Computed values

At the r2SCAN meta-GGA level, Ba5AgIn4 [P4/mmm] shows an interband ε2 (0.5 eV) of 54, an interband ε2 (0.75 eV) of 35, an interband ε2 (1 eV) of 25, an interband ε2 (1.25 eV) of 17, an interband ε2 (1.5 eV) of 17 and an interband ε2 (2 eV) of 13.